First-principles data

With PBEsol on rescaled r2SCAN geometries, we obtain for H bound to the N vacancy in Nb₄N₃ (space group I4/mmm, No. 139) (the lowest of the inequivalent N sites, H next to 6 Nb) (remark: not checked against measurements; a site further from the vacancy may bind it more) a binding energy of interstitial hydrogen to the vacancy excluding ZPE (positive for attraction) of -0.24 eV and a H–vacancy binding energy (relative to interstitial H, positive for attraction, with r2SCAN ZPE correction) of -0.26 eV.